Computed values

1. PdAu2Cu5 [#123], Mg-on-Au substitution (next to 8 Cu and 4 Pd), 1 of 8 replaced: GGA-PBE substitution energy -0.69 eV
2. CaRh2 [Fd-3m], Pt substituting for Rh, 1 in 16: MACE-MPA-0 (machine-learned potential) substitution energy -0.96 eV
3. WGeSi [#38], Ga-on-Ge substitution (next to 5 Ge and 5 W), 1 of 8 replaced: PW91 (remark: doubtful: it includes the strain energy of another functional's geometry) substitution energy -0.31 eV
4. TiNbCo6 [P4/mmm], Ta substituting for Nb, 1 in 4: PET-OMat-S (machine-learned potential) substitution energy -0.36 eV
5. vacancy-ordered double perovskite dipotassium hexabromoplatinate, Se-on-Br substitution, 1 of 24 replaced: MACE-MPA-0 (machine-learned potential) substitution energy 1.50 eV
6. 2H-carborundum [#186], N-on-C substitution, (0001)-oriented, in-plane biaxial strain of +1.5%, 1 of 18 sites doped: SevenNet-l3i5 (machine-learned potential) substitution energy -0.83 eV
7. Cd4Hg2SSe5 [P3m1], Cl substituting for Se (site 5 of 5), 1 in 15: r²SCAN substitution energy -0.07 eV
8. CdSc2O4 [#160], In-on-Cd substitution (4-fold site), 1 of 4 replaced: RPBE (remark: doubtful: it includes the strain energy of another functional's geometry) substitution energy 0.68 eV
9. CuAu-I ordered InGaAs2 [#115], Zn-on-Ga substitution, 1 of 8 replaced: optB88-vdW (remark: doubtful: it includes the strain energy of another functional's geometry) substitution energy 0.49 eV
10. MgCdCl4 [#12], Sb-on-Cd substitution, 1 of 6 replaced: PBE+D3(BJ) substitution energy 2.58 eV
11. Ag3In3Sn2 [P3m1], Pb substituting for In (next to 9 In and 3 Sn), 1 in 12: DFT-LDA (remark: doubtful) substitution energy 0.03 eV
12. Y5Ir3 [#130], La-on-Y substitution (10-fold site), 1 of 20 replaced: LAK (remark: doubtful: it includes the strain energy of another functional's geometry) substitution energy 0.54 eV
13. Li2CdGeSe4 [#121], In-on-Cd substitution, 1 of 5 replaced: r2SCAN+D3(BJ)-ATM (remark: doubtful) substitution energy 0.76 eV
14. Cd2SSe [#160], Br-on-S substitution, +0.5% (0001) biaxial strain ({111} of the parent cubic lattice), 1 out of 7 replaced: GGA-PBEsol substitution energy 0.53 eV
15. KBBF (KBe2BO3F2) [#155], Si-on-B substitution, 1 of 4 replaced: GGA-PBE substitution energy 2.28 eV
16. SnSi4C5 [#156], Sc-on-Sn substitution, 1 of 4 replaced: DFT-LDA (remark: doubtful: it includes the strain energy of another functional's geometry) substitution energy -1.10 eV